Computed values

Formula & Case & Theory & Remark & Arrhenius parameter E$_a$ of molecular desorption at 250 °C [eV] & Common logarithm of k$_{des}$ in s⁻¹ for the molecularly adsorbed species leaving intact at 150 °C & Common logarithm of k$_{des}$ in s⁻¹ for the molecularly adsorbed species leaving intact at 250 °C & Common logarithm of k$_{des}$ in s⁻¹ for the molecularly adsorbed species leaving intact at 350 °C & Common logarithm of k$_{des}$ in s⁻¹ for the molecularly adsorbed species leaving intact at 450 °C \\
\hline
methylated amorphous SiO2 (a model of SiOCH), with 2.8 Si-CH3 and 1.4 OH per nm² & PH3 adsorbed, 1.45 nm² cell & transition-state theory on HSE06-D3(BJ)//r2SCAN+rVV10 & not checked against measurements; one patch of a glass that a learned potential made; the slab may have a lower form & 0.39 & 9.8 & 10.7 & 11.3 & 11.7 \\